Relaxed structures from a DFT study of the reaction SiH3Cl* → SiH3* + Cl* on Si-terminated tetragonal MoSi2(112) precovered with 4.0 N(CH3)2 per nm²

They can include metastable forms and reference structures, such as a clean host or a free molecule. Learned potentials proposed many of the starting structures, and made any amorphous part.

A slab (C10H30Mo24N5Si60), relaxed in rev-vdW-DF2 with the first 48 atoms held:
129
Lattice="12.8556 0 0 -3.222 9.6417 0 0 0 27.5" pbc="T T F"
Si 3.178 3.18 6
Si 9.606 3.18 6
Si -0.039 6.394 6
Si 6.389 6.394 6
Si 3.172 9.608 6
Si 9.6 9.608 6
Si 5.609 2.397 6.673
Si 12.036 2.397 6.673
Si 2.392 5.611 6.673
Si 8.82 5.611 6.673
Si -0.825 8.825 6.673
Si 5.603 8.825 6.673
Mo 1.581 1.583 7.321
Mo 8.009 1.583 7.321
Mo 4.793 4.797 7.321
Mo 11.22 4.797 7.321
Mo 1.576 8.011 7.321
Mo 8.004 8.011 7.321
Si 3.982 0.769 7.968
Si 10.41 0.769 7.968
Si 0.765 3.983 7.968
Si 7.193 3.983 7.968
Si 3.977 7.197 7.968
Si 10.404 7.197 7.968
Si 3.196 3.199 8.641
Si 9.624 3.199 8.641
Si -0.02 6.413 8.641
Si 6.407 6.413 8.641
Si 3.191 9.627 8.641
Si 9.619 9.627 8.641
Mo 5.597 2.385 9.289
Mo 12.024 2.385 9.289
Mo 2.38 5.599 9.289
Mo 8.808 5.599 9.289
Mo -0.836 8.813 9.289
Mo 5.591 8.813 9.289
Si 1.57 1.571 9.937
Si 7.997 1.571 9.937
Si 4.781 4.785 9.937
Si 11.209 4.785 9.937
Si 1.564 7.999 9.937
Si 7.992 7.999 9.937
Si 4 0.787 10.609
Si 10.428 0.787 10.609
Si 0.784 4.001 10.609
Si 7.212 4.001 10.609
Si 3.995 7.215 10.609
Si 10.423 7.215 10.609
Mo 3.198 3.193 11.236
Mo 9.616 3.201 11.253
Mo -0.021 6.411 11.254
Mo 6.409 6.409 11.261
Mo 3.191 9.627 11.253
Mo 9.625 9.626 11.255
Si 5.618 2.407 11.847
Si 12.035 2.414 11.873
Si 2.396 5.618 11.861
Si 8.829 5.615 11.869
Si -0.823 8.827 11.864
Si 5.606 8.837 11.867
Si 1.596 1.571 12.729
Si 8.021 1.573 12.749
Si 4.781 4.791 12.745
Si 11.213 4.772 12.793
Si 1.571 7.999 12.756
Si 8.002 8.007 12.763
Mo 4.019 0.798 13.135
Mo 10.445 0.797 13.122
Mo 0.813 4.012 13.133
Mo 3.995 7.215 13.129
Mo 10.428 7.215 13.144
Mo 7.232 4.027 13.175
Si 3.179 3.154 13.812
Si -0.027 6.346 13.835
Si 6.371 6.387 13.844
Si 3.202 9.556 13.843
Si 9.628 9.562 13.834
Si 9.624 3.132 13.853
Si 5.679 2.386 14.297
Si -0.536 2.275 14.471
Si 2.542 5.571 14.479
Si 8.937 5.626 14.51
Si -0.612 8.708 14.466
Si 5.786 8.771 14.472
H 8.058 1.219 16.115
H 2.137 1.238 16.19
N -0.616 2.323 16.22
H -0.795 4.423 16.234
N 2.658 5.464 16.211
N -0.556 8.836 16.216
N 5.774 8.972 16.214
N 8.844 5.618 16.251
H 3.854 7.188 16.329
H 1.56 3.672 16.399
H 7.392 4.098 16.35
H 10.239 7.183 16.441
H 12.281 0.234 16.526
H 0.014 6.837 16.593
H 6.878 7.231 16.608
C 8.238 0.403 16.833
C 2.674 0.517 16.823
C -1.077 3.551 16.846
H 3.705 0.902 16.981
C 11.954 1.154 17.033
H 10.674 3.556 16.953
C 2.205 4.331 16.995
C 8.022 4.701 17.019
C 3.534 6.344 16.957
C 9.677 6.479 17.072
C 0.047 7.828 17.07
C 6.397 8.059 17.149
H 7.253 0.052 17.209
H 10.873 1.063 17.248
H 4.438 5.801 17.301
H 1.11 8.06 17.286
H 3.067 3.736 17.362
H 8.645 4.014 17.626
H 8.791 0.827 17.692
H 7.362 5.251 17.718
H 10.397 5.888 17.671
H 7.175 8.572 17.747
H 2.169 0.481 17.806
H 9.06 7.064 17.78
H -0.634 3.666 17.852
H 1.635 4.673 17.881
H 3.022 6.742 17.855
H 5.664 7.636 17.862
H -0.364 1.223 17.998
H -0.489 7.77 18.036
